Computed values

Ca1 Cd2 Te4 Zn1 (space group No. 160) / PBEsol (remark: without LO-TO splitting) / highest phonon wavenumber at q = 0 (without LO–TO splitting): 221 cm⁻¹
C3 Si2 Ti1 (space group No. 156), -3% [0001] uniaxial strain / r2SCAN / E_strain: 13.48 meV per atom / tension-positive uniaxial stress: -12.69 GPa
quaternary Heusler MnCoNiSn (space group No. 216), (001) in-plane biaxial strain of -1% / PBEsol / near-Fermi-level density of states (DOS, window half-width ≈ 0.2 eV): 0.836 states/eV per atom / ⟨vF⟩: 3.328 10⁵ m/s / spin polarization near the Fermi level: -42.96 % / largest local spin magnetic moment μ_spin: 3.389 μ_B / E_strain: -0.859 meV per atom / average in-plane stress (tensile positive): 0.712 GPa
Ag1 Au1 Mg2 (space group No. 123) / mBEEF / near-Fermi-level density of states (DOS, window half-width ≈ 0.2 eV): 0.263 states/eV per atom / ⟨vF⟩: 12.48 10⁵ m/s
CdSnF6 (space group P312) / PBEsol+D3(BJ) / ΔHf: -2.4 eV/atom
SiBiTe3 (space group P-31m) / rVV10 (remark: doubtful) / electron effective mass: 0.10 m_e
ordered FeAl0.25Ga0.75Ge (space group No. 107) / SCAN (remark: doubtful: it includes the strain energy of another functional's geometry) / excess enthalpy over a mechanical mixture of P4/nmm FeAlGe and P4/nmm FeGaGe: -0.296 meV per atom
CaFe2Al3 (space group P4/mmm) / PBEsol+DMFT / maximum dynamically screened moment of a d shell in the paramagnetic state: 1.155 μ_B / largest equal-time local magnetic moment of any d shell: 1.981 μ_B / quasiparticle mass enhancement: 2.530
Br4 Ca1 Cl2 Li2 Mg1 (space group No. 1), +2% [010] uniaxial strain / PBEsol / volume: 24 Å³/atom
Al4 As4 Cd1 Se1 (space group No. 160) / PBEsol / C13: 38.67 GPa / C33: 132.2 GPa / C44: 28.32 GPa / Poisson's ratio (Voigt–Reuss–Hill average): 0.289 / longitudinal sound speed in the polycrystalline material: 5.170 km/s / vt (polycrystal): 2.815 km/s
ordered Ba0.5Sr0.5C2 (space group No. 2) / optB88-vdW (remark: doubtful: it includes the strain energy of another functional's geometry) / excess enthalpy over a mechanical mixture of C2/c BaC2 and C2/c SrC2: 0.504 meV per atom
Pb3 S2 Se2 Sn1 (space group No. 65), at p = 4 GPa / r2SCAN+SOC / volume: 26 Å³/atom
Ca2PdZn3 (space group R-3m) / PBEsol / C33: 120.7 GPa / C44: 34.00 GPa / Drude ħω_p (rms average over x, y and z): 5.935 eV / ab-plane unscreened plasma frequency: 6.117 eV / free-carrier plasma energy in the c direction: 5.553 eV / ρ0λ averaged over transport directions: 9.717 10⁻¹⁶ Ω m²
B2 Ga2 O7 Sr1 (space group No. 155) / HSE06 / ΔHf: -2.4 eV/atom
HfNbSi2C4 (space group P3m1) / HSE06 (remark: without LO-TO splitting) / highest phonon wavenumber at q = 0 (without LO–TO splitting): 826 cm⁻¹
Au1 Cs1 O2 (space group No. 12) / PBEsol (remark: doubtful: two programs disagree under PBEsol) / electron effective mass: 0.96 m_e
SrMgSi (space group P42/mmc) / rSCAN (remark: doubtful: it includes the strain energy of another functional's geometry) / ΔHf: -0.1 eV/atom
Fe1 Mn1 Sn1 Ta1 (space group No. 216) / AM05 (remark: doubtful: the gap is so narrow that the bands may be crossed or inverted) / calculated band gap: 0.1 eV
KH3N3C3O3Cl (space group No. 160) / OFR2 / volume: 15 Å³/atom
Cu3 O2 Tl1 (space group No. 3) / r2SCAN / ΔHf: -0.5 eV/atom
niobium disilicide (space group No. 63), +2.4% equibiaxial strain in (001), other strain components zero / HSE06 (remark: without LO-TO splitting) / highest phonon wavenumber at q = 0 (without LO–TO splitting): 415 cm⁻¹
Mo2 Ni1 Ti3 (space group No. 123), in the unit cell of Ti3Mo2Al / r2SCAN / near-Fermi-level density of states (DOS, window half-width ≈ 0.2 eV): 1.099 states/eV per atom / Drude ħω_p (rms average over x, y and z): 4.798 eV / ab-plane unscreened plasma frequency: 5.222 eV / free-carrier plasma energy in the c direction: 3.811 eV / ρ0λ averaged over transport directions: 8.100 10⁻¹⁶ Ω m² / ρ0λ within the basal plane: 6.724 10⁻¹⁶ Ω m²
Cu1 Ga1 Rh1 Ti1 (space group No. 216), (111) in-plane biaxial strain of -2.4% / LDA / calculated band gap: 0.0 eV
Ca1 H4 K1 Rb1 (space group No. 107), +1.8% [001]/[100] shear strain / HSE06 / calculated band gap: 4.5 eV